With r2SCAN, we obtain for ZnAlPS [Pna21, #33] a crystal density of 3.22 g/cm3, an E_hull (compound itself excluded from the hull) of 28 meV/atom and a cohesive energy (E_coh) of 3.69 eV atom⁻¹.
Calculations on Hf3Ge2Nb2N4 [P-6m2] with r2SCAN yield a crystal density of 10.51 g/cm3, an E_hull (compound itself excluded from the hull) of 110 meV/atom, a cohesive energy (E_coh) of 6.62 eV atom⁻¹ and a density of states at the Fermi level of 0.44 per eV per atom.
With r2SCAN+D4, we obtain for the zirconium arsenide ZrAs3 [P21/m, #11] (NSP calculation) a crystal density of 6.47 g/cm3 and a density of states at the Fermi level of 0.154 per eV per atom.
Calculations on the palladium antimonide Pd4Sb [R-3m, #166] with r2SCAN yield a crystal density of 11.39 g/cm3, an E_hull (compound itself excluded from the hull) of 52 meV/atom, a cohesive energy (E_coh) of 4.10 eV atom⁻¹ and a density of states at the Fermi level of 0.52 per eV per atom.
Calculations on NaRe8Te8Se8Cl31 [P1, #1] with HSE06+D3 yield a crystal density of 4.82 g/cm3.
With r2SCAN, we obtain for CrSnSbO6 [P42nm] a crystal density of 6.39 g/cm3, an E_hull (compound itself excluded from the hull) of -3 meV/atom and a cohesive energy (E_coh) of 4.86 eV atom⁻¹.
With r2SCAN, we obtain for Li4Mg2GeSi3Te4S8 [P1, #1] a crystal density of 3.11 g/cm3, an E_hull (compound itself excluded from the hull) of 60 meV/atom and a cohesive energy (E_coh) of 3.67 eV atom⁻¹.
With PBEsol, we obtain for the platinum germanide Pt5Ge4 [I4/m, #87] a crystal density of 13.38 g/cm3, an E_hull (compound itself excluded from the hull) of 165 meV/atom and a density of states at the Fermi level of 0.41 per eV per atom.
With r2SCAN+rVV10, we obtain for TlInCl2 [Fm-3m] a crystal density of 5.98 g/cm3 and a cohesive energy (E_coh) of 2.99 eV atom⁻¹.
Calculations on InV3O9 [C2/c] with r2SCAN yield a crystal density of 3.14 g/cm3, an E_hull (compound itself excluded from the hull) of 2 meV/atom and a cohesive energy (E_coh) of 5.61 eV atom⁻¹.
With r2SCAN, we obtain for Rb2Sr2GeNb2O10 [Ccce, #68] a crystal density of 5.38 g/cm3, an E_hull (compound itself excluded from the hull) of 21 meV/atom and a cohesive energy (E_coh) of 5.70 eV atom⁻¹.
Calculations on Y2Co3Ni [R-3m] with r2SCAN yield a crystal density of 7.38 g/cm3, an E_hull (compound itself excluded from the hull) of 33 meV/atom, a cohesive energy (E_coh) of 4.69 eV atom⁻¹ and a density of states at the Fermi level of 0.30 per eV per atom.
With r2SCAN, we obtain for CoNi3 intermetallic [I4/mmm, #139] a crystal density of 9.25 g/cm3, an E_hull (compound itself excluded from the hull) of 25 meV/atom, a cohesive energy (E_coh) of 4.66 eV atom⁻¹ and a density of states at the Fermi level of 1.17 per eV per atom.
With r2SCAN, we obtain for L21 ScAu2In a crystal density of 12.02 g/cm3, an E_hull (compound itself excluded from the hull) of 17 meV/atom, a cohesive energy (E_coh) of 4.00 eV atom⁻¹ and a density of states at the Fermi level of 0.43 per eV per atom.
With r2SCAN+rVV10, we obtain for YAuTe2 [Cm] a crystal density of 7.53 g/cm3, an E_hull (compound itself excluded from the hull) of 43 meV/atom and a cohesive energy (E_coh) of 4.32 eV atom⁻¹.
With r2SCAN, we obtain for SrLaWReN6 [R3, #146] a crystal density of 8.72 g/cm3 and an E_hull (compound itself excluded from the hull) of 78 meV/atom.
Calculations on Mg3Be8Al6Ge2N16 [C2/m, #12] with r2SCAN yield a crystal density of 3.52 g/cm3, an E_hull (compound itself excluded from the hull) of 113 meV/atom and a cohesive energy (E_coh) of 5.18 eV atom⁻¹.
Calculations on α-P4S4 [C2/c] with r2SCAN+rVV10 yield a crystal density of 2.26 g/cm3, an E_hull (compound itself excluded from the hull) of 24 meV/atom and a cohesive energy (E_coh) of 3.47 eV atom⁻¹. In the lab, it shows a density of 2.22 g/cm³ (α).
With r2SCAN+rVV10, we obtain for In8Te12S3 [C2/c, #15] a crystal density of 5.69 g/cm3, an E_hull (compound itself excluded from the hull) of -12 meV/atom and a cohesive energy (E_coh) of 3.09 eV atom⁻¹.
Calculations on YRhO3 [Pnma] with r2SCAN+rVV10 yield a crystal density of 7.04 g/cm3, an E_hull (compound itself excluded from the hull) of -52 meV/atom and a cohesive energy (E_coh) of 6.22 eV atom⁻¹.
With r2SCAN, we obtain for the manganese beryllium phosphide MnBe2P2 [P-4m2, #115] a crystal density of 2.95 g/cm3, an E_hull (compound itself excluded from the hull) of 16 meV/atom and a cohesive energy (E_coh) of 3.91 eV atom⁻¹.
With r2SCAN0, we obtain for BaCa7Te8F48 [I4mm] a crystal density of 3.04 g/cm3 and an E_hull (compound itself excluded from the hull) of 118 meV/atom.
Calculations on Tl2ThTe3 [P63/mcm] with r2SCAN+rVV10 yield a crystal density of 7.63 g/cm3, an E_hull (compound itself excluded from the hull) of 7 meV/atom and a cohesive energy (E_coh) of 4.01 eV atom⁻¹.
Calculations on the tantalum molybdenum nitride Ta7MoN8 [Imm2, #44] with r2SCAN yield a crystal density of 14.33 g/cm3, an E_hull (compound itself excluded from the hull) of 30 meV/atom, a cohesive energy (E_coh) of 7.45 eV atom⁻¹ and a density of states at the Fermi level of 0.11 per eV per atom.